Within rev-vdW-DF2, CCCHCHO(ads) → CHCHCC(ads) + O(ads) on the Ir(100) surface (remark: this method missed its lab check) is found to have a forward activation barrier from the adsorbed reactant of 0.87 eV.

Within DD-PBE0 on HSE06 geometries, a S–H defect pair (S_Si–H_i) in diamond cubic silicon (Fd-3m) (charge 0, spin 1/2, about C3v symmetry, nucleus: Si with 4 Si at 2.36 to 2.37 Å, 5.91 Å from the atom with the most spin, mean of 6 alike) (remark: the cell is far too small for this state; the isotropic part lacks core polarization) is found to have a ²⁹Si isotropic hf coupling (Axx + Ayy + Azz)/3 of -15.6 MHz and a ²⁹Si anisotropic hyperfine parameter b (with A∥ = a + 2b) of -0.56 MHz.

interstitial C near the interface of nitrided SiO2 on the polar faces of 4H-SiC (0.6 Å into the amorphous SiO2 from interface 2, the C face, (000-1), of 4H-SiC against nitrided SiO2, bonded to 1 C + 3 Si at charge +2, bonded to 1 C + 2 Si at charge -4) was studied in HSE06 (remark: one site in one model; includes a wider rearrangement of the stack; its depth differs with its charge; this method missed its lab check), where its effective Hubbard correlation energy U of the defect at charge +1 equals -0.35 eV.

the reaction TaHCp2(NH)* → TaCp2(NH)* + H* on N-terminated ε-TaN(10-11) was studied in rev-vdW-DF2 (remark: this method puts whole depositions too far uphill), where its reaction energy for separately adsorbed reactants and products equals -0.50 eV.

Within LC-ωPBE-D3(BJ)/SMD//B3LYP-D4, Si-N bond breaking by H2PO4⁻ (aqueous, SiO_xN_y cluster model Si(OSiH3)(NH2)2-NHSiH3) (3 further explicit waters, etchant at 1 mol/L, associative path) (remark: this method missed its lab check; the change with temperature is unreliable; ωB97M-V's Si-N barriers are far below those from measured etch rates) is found to have a log10 of the Eyring rate constant per bond (s⁻¹) at 80 °C and 1 M etchant of 7.1 and a log10 of the Eyring rate constant per bond (s⁻¹) at 160 °C and 1 M etchant of 6.3.

Within HSE06 on r²SCAN geometries, a Zn atom (bonded to 4 O; 3.55 Å from the defect) at an O vacancy holding one H (charge -1; as H on metal; the missing O was bonded to 2 In and 2 Zn; nearest metals In at 1.9 Å, Zn at 2.1 Å, Zn at 2.1 Å, In at 2.2 Å and Zn at 3.5 Å) in amorphous indium zinc oxide with an atomic In:Zn ratio of 1:2 (remark: such values missed their lab check; a learned potential made the glass; it may ionize in a larger cell; metals trap two of the electrons, and in HSE06 such forms are almost never as stable as charge +1) is found to have a ⁶⁷Zn quadrupolar coupling constant C_Q of 21.5 MHz.

A Si atom (in H2Si2; bonded to H and Si, and to 4 Ta of the surface; one of 2 alike) of reacted Si2H6 (split into H2Si2 (on Ta) and 4 × H (on Ta)) on clean Ta(110) (coverage 0.81 per nm²) was studied in r²SCAN+rVV10 (remark: other products may be lower), where its bonded Si–H distance equals 1.49 angstrom, its Si–Si bond length equals 2.58 angstrom, its length of the shortest bond from silicon to surface tantalum equals 2.53 angstrom, its distance from Si to the farthest surface Ta atom bonded to it equals 3.08 angstrom and its height h above the top non-H atom of the adsorbate-free slab equals 1.9 angstrom.

A N–Ta defect pair (N_O–Ta_Hf) in monoclinic hafnium oxide (P21/c) (charge 0, on the O site with 4 Hf at 2.14 to 2.25 Å) was studied in r²SCAN, where its Bader effective charge of an individual Hf atom at a distance of 3.0 Å from the defect center equals 2.63 e, its Bader effective charge of an individual O atom at a distance of 3.1 Å from the defect center equals -1.28 e, its Bader effective charge of an individual O atom at a distance of 3.2 Å from the defect center equals -1.29 e, its mean Bader charge per atom for 2 O atoms lying 3.3 Å from the defect center equals -1.29 e, its Bader effective charge of an individual O atom at a distance of 3.4 Å from the defect center equals -1.35 e and its Bader effective charge of an individual O atom at a distance of 3.7 Å from the defect center equals -1.35 e.

The band of the S-H stretch of weakly hydrogen-bonded SH bonded to Ge (the higher in wavenumber of 2 such; one mode per cell) at the reacting site after the step S-H* + Hf(NMe2)4 → S-Hf(NMe2)3* + HNMe2 on Ge(100)-(2×1), with one SH and one H on each dimer, and every SH on the same side of the row (1.3 nm² cell) was studied in rev-vdW-DF2 (remark: the product may have lower forms), where its avg. bond length (stretching bonds) equals 1.362 angstrom.

Within binary-encounter-Bethe (BEB) theory on Hartree-Fock orbitals with an ωB97M-V threshold, gaseous TeS2 (name: tellurium disulfide) (remark: this method missed its lab check) is found to have a maximum total electron ionization cross section σ_max of 12.0 Å².

Within r²SCAN on r²SCAN+rVV10 geometries, a surface O atom (bonded to 2 Al, and to W of the adsorbate; 0.1 Å above the adsorbate-free surface's top heavy atom) beside intact adsorbed WF6 on Al2O3 (amorphous, bare surface) (coverage 0.90 per nm²) (remark: one small patch, and a learned potential made the glass; partly dissociated, with a bond stretched by over 18%; at best metastable, as a reacted form is lower) is found to have a ground-state Bader charge of O of -1.33 e and a q_Bader(O) with the core hole (hole charge included) of -0.81 e.

C on Si's site at the C core of the basal 90° Shockley partial in SiC (P63mc) (4H polytype, Burgers vector 1/3⟨1-100⟩, line along ⟨11-20⟩, glide plane (0001), core structure: glide set, with the double-period reconstruction, one defect per 12.3 Å of line) was studied in HSE06 on r²SCAN geometries (remark: the same calculation in r2SCAN missed its lab check in Si), where its binding energy to the dislocation in charge state 0 (positive = attractive) equals 1.03 eV.

Cl/1H-WS2 (one Cl atom, free-standing monolayer, one top-side V_S) (where it lands from above) was studied in r²SCAN+rVV10, where its elevation above the sheet's mid-plane equals 1.79 angstrom, its Cl Bader charge equals -0.54 e, its Cl magnetic moment integrated in the PAW sphere equals 0.07 μB, its shortest distance between the guest Cl and the W atoms of the sheet equals 2.49 angstrom, its maximum displacement magnitude u_max among sheet atoms equals 0.21 angstrom and its total spin magnetic moment equals 1 μB.

H loss from adsorbed SiH4 to give SiH3* and H* on the Ni/Si termination of NiSi(111) after preadsorption of 6.9 Cl atoms nm⁻² (1.16 nm² cell) was studied in harmonic transition-state theory on rev-vdW-DF2 (remark: this method missed its lab check on clean surfaces' barriers; the layer rearranges into a higher form than its reference, and a lower one may exist), where its base-10 logarithm of the per-site reverse rate constant in s⁻¹ at 300 °C and unit coverages equals 8.9.

The etch step (*O)3Si(OH) + H2O(g) → (*O)2Si(OH)2 + *OH (H2O breaking the Si-O back bond, with a neighbouring group of the surface as the proton's relay) on α-quartz SiO2(10-10) with 7.6 vicinal silanols per nm² (1.31 nm² cell) was studied in r²SCAN+rVV10 (remark: charges from the smooth valence density), where its q_Bader summed over the atoms from the gas (adsorbed product state) equals -0.10 e.

Cr on Ga's site in Ga7AlAs8 (F-43m) (an ordered alloy, on the 4a site with 4 As neighbours at a mean 2.46 Å) was studied in r²SCAN with HSE06 band edges (remark: such peaks were too low in GaN; this method missed its lab check on levels), where its luminescence band maximum for radiative capture of a hole by the defect with charge -1 equals 0.79 eV.

HCOOH on CH3-precovered Ru(0001) (5.9 CH3/nm²) (1.02 nm² cell) was studied in r²SCAN+rVV10//rev-vdW-DF2 (remark: the same calculation in rev-vdW-DF2 missed its lab check on clean surfaces), where its adsorption energy (negative values indicate binding) equals -0.81 eV and its coverage-induced change in adsorption energy from the clean surface (positive if weaker) equals 0.21 eV.

Within HSE06, interstitial O near the interface of amorphous ZrO2 on amorphous Al2O3 (4.9 Å into the amorphous Al2O3 from interface 1, bonded to 2 Al + 1 O at charge +2, bonded to 4 Al at charge -2, Fermi level at the VBM of amorphous ZrO2, against O2 molecules) (remark: one site in one model; includes a wider rearrangement of the stack; not checked against measurements) is found to have a formation energy, charge state -2 of 4.94 eV.

a Si dangling bond (backed by three O) near the interface of SiO2 on Si0.75Ge0.25(001) strained to Si (3.6 Å into the amorphous SiO2 from interface 2, total charge 0, reaction: Si-H + NH3 → Si-NH2 + H2) was studied in RPBE (remark: one path at one site in one model; not checked against measurements), where its transition-state energy relative to the isolated neutral passivated site and gas-phase NH3 equals 1.87 eV.

Within harmonic transition-state theory on optB88-vdW//rev-vdW-DF2, Ni(C2H4)Cl(a) → NiCl(a) + C2H4(a) at the Al-terminated NiAl(100) surface (remark: the same calculation in rev-vdW-DF2 missed its lab check on barriers) is found to have a log10 of the rate constant of the forward reaction in s⁻¹ at 200 °C of 7.3, a log10 of the rate constant of the forward reaction in s⁻¹ at 300 °C of 8.4, a log10 of the rate constant of the forward reaction in s⁻¹ at 400 °C of 9.1 and a base-10 logarithm of the per-site reverse rate constant in s⁻¹ at 300 °C and unit coverages of 5.6.

Cleavage through a sheet of Si on N sites in the (10-10) plane of AlN (P63mc) (wurtzite structure, 1.62 Si per nm² or 1 per 4 primitive cells of the plane, neutral cell, cut between atomic planes 1.79 Å apart, with Al and N outermost on both sides, with Si on the relaxed surface after cleaving) was studied in r²SCAN, where its Bader charge on Si equals -1.82 e, its nearest Si–Al separation equals 2.39 angstrom, its z(Si) − z(topmost host atom) equals 1.14 angstrom and its local magnetic moment on Si equals 0.22 μB.

Within PBEsol ΔSCF on HSE06 geometries, an N atom (bonded to 1 H at 1.02 Å and 2 Si at 1.75 to 1.81 Å; 2.7 Å from the defect's centre; 2.2 Å into the amorphous Si3N4 from the interface at the N face (000-1) of Al0.25Ga0.75N) at an N vacancy (charge -1; 3.7 Å into the amorphous Si3N4 from the interface at the N face (000-1) of Al0.25Ga0.75N) in a stack of Si3N4 on the polar faces of Al0.25Ga0.75N (remark: atoms' shifts narrowly missed their lab check; one small model of the interface) is found to have a N 1s BE shift vs. the same atom without the defect of -0.26 eV, a ΔEB^initial(N 1s) vs. the same atom without the defect of -0.29 eV and a screening part of the defect-induced N 1s core-level shift (same atom, with vs. without the defect) of 0.03 eV.

Ni on Al's site in Ti2AlC (P63/mmc) was studied in r²SCAN, where its Bader charge on Ni equals -1.27 e, its local magnetic moment on Ni equals 0 μB, its trace of the relaxation volume tensor equals -4.1 Å^3, its nearest Ni–Ti separation equals 2.85 angstrom and its nearest Ni–Al separation equals 2.95 angstrom.

The reaction Si-O + HCl → Si-Cl + H-O of one molecule with one Si-O bond in amorphous Hf2Si2O5N2 (at one 1.67 Å bond picked as typical, with the attacked Si bonded to 2 O and 2 N, and the leaving O to 2 Si at an angle of 129° to the bond) was studied in PBE0-D3(BJ) on r²SCAN+rVV10 geometries (remark: a learned potential made the glass; the highest of 2 saddles), where its theoretical zone-centre energy gap of the cell at the reaction's saddle point equals 4.76 eV.

wurtzite ZnO doped with Y (12.5% of cation sites), charge-compensated by cation vacancies (6.25% of cation sites) (stress-free, one quasi-random Zn39Y6O48 cell, single domain) was studied in LDA (remark: not checked against measurements), where its e33 equals 1.54 C/m2, its e31 equals -0.35 C/m2, its e15 equals -0.43 C/m2 and its effective piezoelectric stress coefficient e31,f of a clamped film equals -1.09 C/m2.

Within LDA, monoclinic (P21/c) Hf0.5Zr0.5O2 with Ba on 6.25% of the cation sites and compensating vacancies on 3.12% of the O sites (clamped to the polar phase's (001) plane at 0% biaxial strain, in its own lowest orientation, one quasi-random Hf15Zr15Ba2O62 cell) (remark: not checked against measurements) is found to have a theoretical band gap Eg (counting any defect levels) of 3.80 eV.

Within r²SCAN, a Rh interstitial in titanium nitride (TiN) (Fm-3m) is found to have a Bader charge on Rh of 0.04 e, a local magnetic moment on Rh of 0 μB, a trace of the relaxation volume tensor of 24.8 Å^3, a nearest Rh–N separation of 2.00 angstrom and a nearest Rh–Ti separation of 2.08 angstrom.

substitutionally In-doped MgZnO2 (Pmc21, 6.25% of Mg sites, 1.3×10²¹ cm⁻³) (ordered alloy, periodic array of neutral dopants, at the undoped r2SCAN lattice, no spin-orbit coupling) was studied in LAK on r²SCAN geometries (remark: not checked against measurements), where its rms electron–defect scattering matrix element of the dopant multiplied by supercell volume Ω, for q = 0.74 Å⁻¹ at 1.26 eV from the conduction band edge equals 190 eV Å³.

Zr–O bond cleavage in the zirconium silicate cluster model Zr(OH)3–OSi(OH)3 by aqueous H2O2 with the reagent's O–O bond left intact (3 further explicit waters, etchant at 1 mol/L, a path on which the metal first binds the new group) was studied in ωB97M-V/SMD//B3LYP-D4 (remark: this method missed its lab check; includes the metal's uptake of water; the metal may hold too few waters; forms with a further bridge, which can be much lower, were left out), where its electronic energy of the third intermediate relative to the separated reactants, with the bond whole and a new group other than water on the metal equals -142.7 kJ/mol, its ΔE_TS4 for 2-fold H transfer vs. separated reactants equals -83.4 kJ/mol, its electronic energy of the fourth intermediate relative to the separated reactants (with the bond whole and a new group other than water on the metal) equals -103.6 kJ/mol and its ΔE_elec of TS5 (Zr-O bond rupture) relative to infinitely separated reactants equals -88.9 kJ/mol.

Within r²SCAN, an O atom (bonded to 2 In and 2 Zn; 3.80 Å from the defect) at an O vacancy (charge +2; the missing O was bonded to 3 In and 1 Zn; nearest metals In at 2.3 Å, Zn at 2.4 Å, In at 2.7 Å, In at 2.8 Å and In at 3.0 Å) in amorphous indium zinc oxide with an atomic In:Zn ratio of 2:1 (remark: such values missed their lab check; a learned potential made the glass; includes a lasting rearrangement of the glass) is found to have a ¹⁷O QCC (C_Q) of 2.74 MHz and an asymmetry parameter η of the electric field gradient tensor of 0.76.

W on Ti's site in TiSi2 (Cmcm) was studied in r²SCAN (remark: not checked against measurements), where its dissolution energy of W with elemental bulk W and Ti as reference states equals 1.91 eV.

Within r²SCAN ΔSCF, an O atom (neighbours Ga at 1.83 Å (which has 4 O), Zn at 1.91 Å (4 O), Ga at 1.91 Å (5 O)) in amorphous gallium zinc oxide with an atomic Ga:Zn ratio of 5:1 (defect-free, quenched sample 3) (remark: not checked against measurements; a learned potential made the glass) is found to have an O 1s core-level binding energy shift relative to the O average in the defect-free film of -0.30 eV.